* the reaction Mo(NH)(CO)2* → Mo(NH)(CO)* + CO* on Mo/N-terminated β-Mo2N(001): harmonic transition-state theory on RPBE//rev-vdW-DF2 log10 of the forward rate constant in s⁻¹ at 200 °C 4.4, log10 of the forward rate constant in s⁻¹ at 300 °C 5.8, log10 of the forward rate constant in s⁻¹ at 400 °C 6.8, log10 of the backward rate constant in site⁻¹ s⁻¹ at 300 °C and unit coverages 6.6